Simulation summary

We ran DFT (PBEsol) on Ti_Ta (site 2 of 2) in rhombohedral Ta3Nb4C7 [R-3m] (16.7% Ti-doped) and found that its electronic DOS in a window of about ±0.4 eV centered on the Fermi energy is 0.336 states/eV per atom.

We ran r2SCAN meta-GGA on neutral Sb_Ni in half-Heusler NiMnSb [F-43m] (supercell size: 24 atoms) and found that its electronic DOS in a window of about ±0.4 eV centered on the Fermi energy is 0.259 states/eV per atom, its spin polarisation of the electronic states near the Fermi level is 37.32 % and its highest spin moment of any atom is 4.013 μ_B.

We ran r2SCAN meta-GGA on Te_S (next to 2 Ag and 2 As) in monoclinic Ag2AsS3 [Cm] (1-in-15 replacement) and found that its electronic DOS in a window of about ±0.4 eV centered on the Fermi energy is 0.230 states/eV per atom.

When Al_Ni in tetragonal ZrNiSi [P4/nmm] (1-in-8 replacement) is calculated with DFT (PBEsol), the electronic DOS in a window of about ±0.4 eV centered on the Fermi energy is 0.558 states/eV per atom.

We ran DFT (PBEsol) on tetragonal BaCaLa [P4/nmm] and found that its electronic DOS in a window of about ±0.4 eV centered on the Fermi energy is 1.522 states/eV per atom.

We ran r2SCAN+SOC on neutral Va_C in rhombohedral HfZrCS [R3m] (supercell size: 28 atoms) and found that its electronic DOS in a window of about ±0.4 eV centered on the Fermi energy is 0.314 states/eV per atom.

We ran DFT-LDA on trigonal NbMoS2Se2 [P3m1] and found that its electronic DOS in a window of about ±0.4 eV centered on the Fermi energy is 0.401 states/eV per atom.

When O substituting for N (site 1 of 2) in Zr3CN2 [P-6m2] (1 in 12) is calculated with HSE12s (remark: doubtful: the average over energy may be far from the value at the Fermi level itself, and can even change the other way), the electronic DOS in a window of about ±0.4 eV centered on the Fermi energy is 0.218 states/eV per atom.

We ran DFT (PBEsol) on a neutral In vacancy (12-fold site) in CaPdIn5 [P4/mmm] (28-atom cell) and found that its electronic DOS in a window of about ±0.4 eV centered on the Fermi energy is 0.382 states/eV per atom.

We ran DFT (PBEsol) on C substituting for N (next to 3 Cr and 3 Ti) in TiMo2CrN4 [Cm] (1 in 16) (remark: doubtful: the cells may differ in a second way, such as a distortion that only some of them made, so their differences needn't come from the stated change) and found that its electronic DOS in a window of about ±0.4 eV centered on the Fermi energy is 0.493 states/eV per atom, its spin polarisation of the electronic states near the Fermi level is -1.31 %, its net spin magnetization integrated over the cell is 0.336 μ_B and its highest spin moment of any atom is 1.342 μ_B.

We ran HISS on cubic ScNbCo4 [F-43m] and found that its electronic DOS in a window of about ±0.4 eV centered on the Fermi energy is 0.600 states/eV per atom.

We ran r2SCAN meta-GGA on Sn substituting for Ge in Cr3Ge [Pm-3n] (1 in 8) and found that its electronic DOS in a window of about ±0.4 eV centered on the Fermi energy is 0.738 states/eV per atom.

We ran HSE06 hybrid DFT on Ti2MnPt2CuAl2 [P-4m2] and found that its electronic DOS in a window of about ±0.4 eV centered on the Fermi energy is 0.152 states/eV per atom.

When neutral Va_B (10-fold site) in orthorhombic Mn6B2Si [Immm] (supercell size: 36 atoms) is calculated with r2SCAN meta-GGA, the electronic DOS in a window of about ±0.4 eV centered on the Fermi energy is 0.686 states/eV per atom, the spin polarisation of the electronic states near the Fermi level is 15.84 %, the net spin magnetization integrated over the cell is 41.33 μ_B and the highest spin moment of any atom is 2.100 μ_B.

When monoclinic NbMoCr3C2 [Cm] is calculated with HSE06 hybrid DFT, the electronic DOS in a window of about ±0.4 eV centered on the Fermi energy is 0.406 states/eV per atom and the alloy formation enthalpy from the C2/m parent compounds Mo2Cr3C2 and Nb2Cr3C2 is 6.521 meV atom⁻¹.

We ran r2SCAN meta-GGA on a neutral O vacancy (next to 1 Cr, 1 Mn and 1 W) in MnCr2WO8 [Cmmm] (24-atom cell) (remark: not the ground state) and found that its electronic DOS in a window of about ±0.4 eV centered on the Fermi energy is 0.068 states/eV per atom, its spin polarisation of the electronic states near the Fermi level is 61.77 %, its net spin magnetization integrated over the cell is 18 μ_B and its highest spin moment of any atom is 3.360 μ_B.

We ran SCAN on W substituting for Mo in Ta3Mo2Rh [P4/mmm] (1 in 8) and found that its electronic DOS in a window of about ±0.4 eV centered on the Fermi energy is 0.596 states/eV per atom.

When tetragonal Li4Ti4Pt4Al3Ga [I4mm] is calculated with HSE06 hybrid DFT, the electronic DOS in a window of about ±0.4 eV centered on the Fermi energy is 0.336 states/eV per atom.

When BaSrBiF2 [I4mm] is calculated with HSE06 hybrid DFT, the electronic DOS in a window of about ±0.4 eV centered on the Fermi energy is 0.143 states/eV per atom.

We ran AM05 on Mn2IrO4 [Cmmm] and found that its electronic DOS in a window of about ±0.4 eV centered on the Fermi energy is 0.331 states/eV per atom, its spin polarisation of the electronic states near the Fermi level is 61.39 % and its highest spin moment of any atom is 4.058 μ_B.

When VPdAg [C2/c] is calculated with HISS, the electronic DOS in a window of about ±0.4 eV centered on the Fermi energy is 0.479 states/eV per atom.

We ran HSE06 hybrid DFT on neutral S_i in monoclinic Cu5Si2S7 [C2] (supercell size: 28 atoms) and found that its electronic DOS in a window of about ±0.4 eV centered on the Fermi energy is 0.300 states/eV per atom.

We ran r2SCAN meta-GGA on trigonal Nb3AlC2N2 [P3m1] and found that its electronic DOS in a window of about ±0.4 eV centered on the Fermi energy is 0.467 states/eV per atom.

When a neutral Bi interstitial in La5As4Bi [I4/mmm] (30-atom cell) is calculated with r2SCAN meta-GGA, the electronic DOS in a window of about ±0.4 eV centered on the Fermi energy is 0.180 states/eV per atom.

When triclinic Sr2Ca3Pd2 [P-1] is calculated with r2SCAN+D3(BJ)+SOC, the electronic DOS in a window of about ±0.4 eV centered on the Fermi energy is 0.548 states/eV per atom.

When Ti5In6 [Immm] is calculated with r2SCAN+D3(BJ)-ATM, the electronic DOS in a window of about ±0.4 eV centered on the Fermi energy is 0.733 states/eV per atom.

When orthorhombic AuCu5Zn2 [Pbam] is calculated with mBEEF, the electronic DOS in a window of about ±0.4 eV centered on the Fermi energy is 0.277 states/eV per atom.

When Au substituting for Pd (11-fold site) in Pd2Ge [P31m] (1 in 18) is calculated with HSEsol, the electronic DOS in a window of about ±0.4 eV centered on the Fermi energy is 0.145 states/eV per atom.

We ran r2SCAN meta-GGA on As_P (site 2 of 2) in rhombohedral ZrP [R3m] (1-in-14 replacement) and found that its electronic DOS in a window of about ±0.4 eV centered on the Fermi energy is 0.279 states/eV per atom.

When a neutral Zr vacancy in Zr4Co7Ge6 [Im-3m] (34-atom cell) is calculated with MS2, the electronic DOS in a window of about ±0.4 eV centered on the Fermi energy is 0.509 states/eV per atom.

When GeS [Amm2] is calculated with HSE06 hybrid DFT, the electronic DOS in a window of about ±0.4 eV centered on the Fermi energy is 0.038 states/eV per atom.

When In_Al in hexagonal LaAlGe [P63/mmc] (1-in-12 replacement) is calculated with r2SCAN meta-GGA, the electronic DOS in a window of about ±0.4 eV centered on the Fermi energy is 0.382 states/eV per atom.